ωB97M-V//ωB97X-D3(BJ) gives the gas-phase dissociation CF3O⁻ → COF2 + F⁻ (parent molecule: trifluoromethoxy radical) (remark: not checked against measurements) a D(0 K) of 2.19 eV. ωB97M-V//ωB97X-D3(BJ) predicts that the gas-phase dissociation guan⁺ (rearranged) → CH3CHNC(N(CH3)2)NCH(CH3)2⁺ + CH3 (parent molecule: the neutral radical of the N,N'-diisopropyl-2-dimethylamidoguanidinato ligand) (remark: not checked against measurements) has a D(0 K) of 2.79 eV. ωB97M-V//ωB97X-D3(BJ) gives anion bond dissociation (LaF⁻ → F + La⁻, gas phase) (remark: not checked against measurements; an atom's spin-orbit lowering may be too small) a D(0 K) of 7.08 eV. ωB97M-V//ωB97X-D3(BJ) predicts that the gas-phase dissociation TaF5(CO)⁺ (rearranged) → TaF5 + CO⁺ (remark: not checked against measurements) has a D(0 K) of 3.08 eV. ωB97M-V//ωB97X-D3(BJ) gives the gas-phase dissociation InMe2(NH2)⁻ → InMe(NH2) + CH3⁻ (remark: not checked against measurements) a D(0 K) of 2.90 eV. ωB97M-V//ωB97X-D3(BJ) gives removal of one neutral NH2 fragment from the free V(NH2)4⁻ ion to leave V(NH2)3⁻ (remark: not checked against measurements) a D(0 K) of 3.40 eV. ωB97M-V//ωB97X-D3(BJ) predicts that BH⁻ formation by gas-phase elimination of atomic F from BHF⁻ (remark: not checked against measurements) has a D(0 K) of 6.53 eV. ωB97M-V//ωB97X-D3(BJ) gives the gas-phase dissociation AlMe2(NEt2)⁺ → AlMe2⁺ + NEt2 (remark: not checked against measurements) a D(0 K) of 2.67 eV. ωB97M-V//ωB97X-D3(BJ) gives the gas-phase dissociation SeH(SiH3)⁺ → SeH⁺ + SiH3 (remark: not checked against measurements) a D(0 K) of 3.87 eV. ωB97M-V//ωB97X-D3(BJ) gives the gas-phase dissociation BCl3(SMe2)⁻ (in loosely held pieces) → BCl2(SMe2) + Cl⁻ (remark: not checked against measurements) a D(0 K) of 2.04 eV. ωB97M-V//ωB97X-D3(BJ) predicts that the gas-phase dissociation GeMe(SiH3)⁺ → GeMe + SiH3⁺ (remark: not checked against measurements) has a D(0 K) of 2.70 eV. ωB97M-V//ωB97X-D3(BJ) gives CF2CFCF⁻ formation by gas-phase elimination of atomic F from CF2CFCF2⁻ (parent molecule: pentafluoroallyl radical) (remark: not checked against measurements) a D(0 K) of 4.27 eV. ωB97M-V//ωB97X-D3(BJ) predicts that removal of one neutral N2 fragment from the free Mo(CO)(N2)⁻ ion to leave Mo(CO)⁻ (remark: not checked against measurements; a ground state's spin is unsure; spin-contaminated) has a D(0 K) of 0.57 eV. ωB97M-V//ωB97X-D3(BJ) predicts that the reaction Fe(CO)4(NH3)⁺(g) → Fe(CO)4⁺(g) + NH3(g) (remark: not checked against measurements; far from the other functionals; the double hybrid and the other functionals disagree; a ground state's spin is unsure) has a D(0 K) of 1.43 eV. ωB97M-V//ωB97X-D3(BJ) gives the gas-phase dissociation GeO(OH)⁺ → GeO + OH⁺ (remark: not checked against measurements) a D(0 K) of 5.18 eV. ωB97M-V//ωB97X-D3(BJ) predicts that the gas-phase dissociation HfCl2(NH2)2⁻ → HfCl(NH2)2 + Cl⁻ (remark: not checked against measurements) has a D(0 K) of 2.02 eV.